| formula | symmetry | case | functional | density of states within about 0.4 eV of the Fermi level [states/eV per atom] |
|---|---|---|---|---|
| GaMo₆Si | No. 200 | indium atom occupying a silicon lattice site (In_Si), 1 of 4 replaced | DFT (r2SCAN) | 0.461 |
| AlPtW₆ | No. 200 | - | DFT (LDA) | 0.507 |